{"formula": "the gas-phase dissociation CClBrI⁻ → CBrI + Cl⁻", "xc": "ωB97M-V//ωB97X-D3(BJ)", "remark": "not checked against measurements", "dissociation energy at 0 K [eV]": 1.74}